rhombohedral Zr5Pb2C3 [R-3m] was studied in r²SCAN, where its elongation of the equilibrium morphology equals 1.03, its degree of flatness of the equilibrium particle shape equals 1, its area fraction of the dominant facet family in the Wulff shape equals 36.9 %, its weighted surface energy γ̄ (Wulff shape) equals 1.65 J/m^2, its formation energy of a 5-nanometer particle equals -0.621 eV per atom and its equilibrium morphology sphericity equals 0.92.

BaBi2O6 [P-31m] was studied in r²SCAN+rVV10, where its elongation of the equilibrium morphology equals 1, its degree of flatness of the equilibrium particle shape equals 1.23, its weighted surface energy γ̄ (Wulff shape) equals 0.86 J/m^2, its formation energy of a 5-nanometer particle equals -1.430 eV per atom and its equilibrium morphology sphericity equals 0.94.

Within r²SCAN+rVV10, tetragonal MgBeSi2As4 [I-4] is found to have an elongation of the equilibrium morphology of 1.12, a degree of flatness of the equilibrium particle shape of 1, a weighted surface energy γ̄ (Wulff shape) of 0.94 J/m^2, a formation energy of a 5-nanometer particle of -0.148 eV per atom and an equilibrium morphology sphericity of 0.93.

Within r²SCAN+rVV10, rhombohedral Ir3Te8 [R-3] is found to have an elongation of the equilibrium morphology of 1.07, a degree of flatness of the equilibrium particle shape of 1, an area fraction of the dominant facet family in the Wulff shape of 22 %, a weighted surface energy γ̄ (Wulff shape) of 0.856 J/m^2, a formation energy of a 5-nanometer particle of -0.136 eV per atom and an equilibrium morphology sphericity of 0.96.

Within r²SCAN+rVV10, orthorhombic Ca3Bi2O [Cmcm] is found to have an elongation of the equilibrium morphology of 1.08, a degree of flatness of the equilibrium particle shape of 1.13, an area fraction of the dominant facet family in the Wulff shape of 26 %, a weighted surface energy γ̄ (Wulff shape) of 0.721 J/m^2, a formation energy of a 5-nanometer particle of -1.543 eV per atom and an equilibrium morphology sphericity of 0.95.

Within r²SCAN+rVV10, Y3N2 [R-3m] is found to have an elongation of the equilibrium morphology of 1, a degree of flatness of the equilibrium particle shape of 1.18, a weighted surface energy γ̄ (Wulff shape) of 1.24 J/m^2 and a formation energy of a 5-nanometer particle of -1.400 eV per atom.

orthorhombic triiron boride [Pnma] was studied in r²SCAN, where its elongation of the equilibrium morphology equals 1.022, its degree of flatness of the equilibrium particle shape equals 1.02, its weighted surface energy γ̄ (Wulff shape) equals 2.68 J/m^2, its formation energy of a 5-nanometer particle equals 0.046 eV per atom and its equilibrium morphology sphericity equals 0.97.

Within r²SCAN, tetragonal Rh4Pt5 [I4/mmm] is found to have an elongation of the equilibrium morphology of 1.01, a degree of flatness of the equilibrium particle shape of 1, a weighted surface energy γ̄ (Wulff shape) of 1.98 J/m^2, a formation energy of a 5-nanometer particle of 0.210 eV per atom and an equilibrium morphology sphericity of 0.93.

Within r²SCAN+rVV10, hexagonal Sc2SbTe [P63/mmc] is found to have an elongation of the equilibrium morphology of 1.2, a degree of flatness of the equilibrium particle shape of 1, an area fraction of the dominant facet family in the Wulff shape of 44 %, a weighted surface energy γ̄ (Wulff shape) of 0.96 J/m^2, a formation energy of a 5-nanometer particle of -1.094 eV per atom and an equilibrium morphology sphericity of 0.95.

Within r²SCAN, tetragonal Zr4VNi4P4 [I4/m] is found to have an elongation of the equilibrium morphology of 1.07, a degree of flatness of the equilibrium particle shape of 1, an area fraction of the dominant facet family in the Wulff shape of 29 %, a weighted surface energy γ̄ (Wulff shape) of 1.97 J/m^2, a formation energy of a 5-nanometer particle of -0.882 eV per atom and an equilibrium morphology sphericity of 0.96.

tetragonal BaLa2PtO5 [P4/mbm] was studied in r²SCAN+rVV10, where its elongation of the equilibrium morphology equals 1, its degree of flatness of the equilibrium particle shape equals 1.036, its weighted surface energy γ̄ (Wulff shape) equals 1.46 J/m^2 and its formation energy of a 5-nanometer particle equals -2.780 eV per atom.

Within r²SCAN, rhombohedral In2(CN2)3 [R-3c] is found to have an elongation of the equilibrium morphology of 1.96, a degree of flatness of the equilibrium particle shape of 1, an area fraction of the dominant facet family in the Wulff shape of 95 %, a weighted surface energy γ̄ (Wulff shape) of 0.49 J/m^2, a formation energy of a 5-nanometer particle of 0.025 eV per atom and an equilibrium morphology sphericity of 0.76.

Within r²SCAN+D4, rhombohedral Bi3Sb [R3m] is found to have an elongation of the equilibrium morphology of 1.

tetragonal Ti4CuGa5 [P4/m] was studied in r²SCAN, where its elongation of the equilibrium morphology equals 1.21, its degree of flatness of the equilibrium particle shape equals 1, its weighted surface energy γ̄ (Wulff shape) equals 1.62 J/m^2, its formation energy of a 5-nanometer particle equals -0.254 eV per atom and its equilibrium morphology sphericity equals 0.92.

chalcopyrite-type zinc germanium diphosphide was studied in r²SCAN+rVV10, where its elongation of the equilibrium morphology equals 1.02, its degree of flatness of the equilibrium particle shape equals 1, its area fraction of the dominant facet family in the Wulff shape equals 34 %, its weighted surface energy γ̄ (Wulff shape) equals 1.09 J/m^2, its formation energy of a 5-nanometer particle equals -0.112 eV per atom and its equilibrium morphology sphericity equals 0.96.

tetragonal ScPtCu2 [I4/mmm] was studied in r²SCAN, where its elongation of the equilibrium morphology equals 1, its degree of flatness of the equilibrium particle shape equals 1.03, its weighted surface energy γ̄ (Wulff shape) equals 1.657 J/m^2, its formation energy of a 5-nanometer particle equals -0.433 eV per atom and its equilibrium morphology sphericity equals 0.96.

orthorhombic HfNbC [Pmn21] was studied in r²SCAN, where its elongation of the equilibrium morphology equals 1.08, its degree of flatness of the equilibrium particle shape equals 1.063, its area fraction of the dominant facet family in the Wulff shape equals 29 %, its weighted surface energy γ̄ (Wulff shape) equals 2.61 J/m^2, its formation energy of a 5-nanometer particle equals -0.320 eV per atom and its equilibrium morphology sphericity equals 0.95.

Within r²SCAN+rVV10, monoclinic Eu5Rh2 [C2/c] is found to have an elongation of the equilibrium morphology of 1.1, a degree of flatness of the equilibrium particle shape of 1.02, an area fraction of the dominant facet family in the Wulff shape of 19 %, a weighted surface energy γ̄ (Wulff shape) of 0.836 J/m^2, a formation energy of a 5-nanometer particle of -0.181 eV per atom and an equilibrium morphology sphericity of 0.95.

orthorhombic Li5Ni2CuN3 [Amm2] was studied in r²SCAN, where its elongation of the equilibrium morphology equals 3.31, its degree of flatness of the equilibrium particle shape equals 1.007, its weighted surface energy γ̄ (Wulff shape) equals 0.71 J/m^2 and its formation energy of a 5-nanometer particle equals -0.292 eV per atom.

CsCuF4 [I4/mcm] was studied in r²SCAN+U (remark: with most of the surface rearranged), where its elongation of the equilibrium morphology equals 1.297, its degree of flatness of the equilibrium particle shape equals 1 and its formation energy of a 5-nanometer particle equals -2.060 eV per atom.

orthorhombic YbMgAu [Pnma] was studied in r²SCAN, where its elongation of the equilibrium morphology equals 1.02, its degree of flatness of the equilibrium particle shape equals 1.01, its area fraction of the dominant facet family in the Wulff shape equals 30 %, its weighted surface energy γ̄ (Wulff shape) equals 0.921 J/m^2, its formation energy of a 5-nanometer particle equals -0.567 eV per atom and its equilibrium morphology sphericity equals 0.95.

Within r²SCAN, LaCoNi4 [Cmmm] is found to have an elongation of the equilibrium morphology of 1.09, a degree of flatness of the equilibrium particle shape of 1.03, an area fraction of the dominant facet family in the Wulff shape of 24 %, a weighted surface energy γ̄ (Wulff shape) of 1.79 J/m^2, a formation energy of a 5-nanometer particle of 0.026 eV per atom and an equilibrium morphology sphericity of 0.97.

Within r²SCAN, rhombohedral Pr3PdPt8 [R3m] is found to have an elongation of the equilibrium morphology of 1, a degree of flatness of the equilibrium particle shape of 1.065, an area fraction of the dominant facet family in the Wulff shape of 26 %, a weighted surface energy γ̄ (Wulff shape) of 1.50 J/m^2 and a formation energy of a 5-nanometer particle of -0.738 eV per atom.

Zr2Fe3Si [P63/mmc] was studied in r²SCAN, where its elongation of the equilibrium morphology equals 1, its degree of flatness of the equilibrium particle shape equals 1.01, its area fraction of the dominant facet family in the Wulff shape equals 32 %, its weighted surface energy γ̄ (Wulff shape) equals 2.35 J/m^2, its formation energy of a 5-nanometer particle equals -0.193 eV per atom and its equilibrium morphology sphericity equals 0.98.

orthorhombic TiRu3O8 [Immm] was studied in r²SCAN, where its elongation of the equilibrium morphology equals 1.15, its degree of flatness of the equilibrium particle shape equals 1.21, its area fraction of the dominant facet family in the Wulff shape equals 37 %, its weighted surface energy γ̄ (Wulff shape) equals 1.279 J/m^2, its formation energy of a 5-nanometer particle equals -1.570 eV per atom and its equilibrium morphology sphericity equals 0.89.

orthorhombic ScFeSi [Pnma] was studied in r²SCAN+rVV10, where its elongation of the equilibrium morphology equals 1, its degree of flatness of the equilibrium particle shape equals 1.03, its area fraction of the dominant facet family in the Wulff shape equals 32 %, its weighted surface energy γ̄ (Wulff shape) equals 1.979 J/m^2, its formation energy of a 5-nanometer particle equals -0.379 eV per atom and its equilibrium morphology sphericity equals 0.95.

Within r²SCAN, trigonal BaSr2O3 [P-3m1] is found to have an elongation of the equilibrium morphology of 1.01, a degree of flatness of the equilibrium particle shape of 1, an area fraction of the dominant facet family in the Wulff shape of 100 %, a weighted surface energy γ̄ (Wulff shape) of 0.51 J/m^2, a formation energy of a 5-nanometer particle of -2.803 eV per atom and an equilibrium morphology sphericity of 0.81.

stannite copper cadmium germanium selenide was studied in r²SCAN+rVV10, where its elongation of the equilibrium morphology equals 1, its degree of flatness of the equilibrium particle shape equals 1.35, its weighted surface energy γ̄ (Wulff shape) equals 0.57 J/m^2, its formation energy of a 5-nanometer particle equals -0.296 eV per atom, its equilibrium morphology sphericity equals 0.94 and its A({001})/A_total from the Wulff construction equals 19.4 %.

rock-salt scandium(II) oxide was studied in r²SCAN, where its elongation of the equilibrium morphology equals 1, its degree of flatness of the equilibrium particle shape equals 1, its weighted surface energy γ̄ (Wulff shape) equals 1.143 J/m^2, its formation energy of a 5-nanometer particle equals -3.020 eV per atom and its equilibrium morphology sphericity equals 0.97.

tetragonal CaFe2As2 (calcium iron arsenide) [I4/mmm] was studied in r²SCAN, where its elongation of the equilibrium morphology equals 1, its degree of flatness of the equilibrium particle shape equals 1.568, its weighted surface energy γ̄ (Wulff shape) equals 0.69 J/m^2 and its formation energy of a 5-nanometer particle equals -0.471 eV per atom.

CoNi6Al [P4/mmm] was studied in r²SCAN, where its elongation of the equilibrium morphology equals 1, its degree of flatness of the equilibrium particle shape equals 1.01, its weighted surface energy γ̄ (Wulff shape) equals 2.25 J/m^2, its formation energy of a 5-nanometer particle equals -0.008 eV per atom and its equilibrium morphology sphericity equals 0.93.

tetragonal KAgSn3 [I4mm] was studied in r²SCAN+rVV10, where its elongation of the equilibrium morphology equals 1.07, its degree of flatness of the equilibrium particle shape equals 1, its area fraction of the dominant facet family in the Wulff shape equals 42 %, its weighted surface energy γ̄ (Wulff shape) equals 0.56 J/m^2, its formation energy of a 5-nanometer particle equals -0.052 eV per atom and its equilibrium morphology sphericity equals 0.96.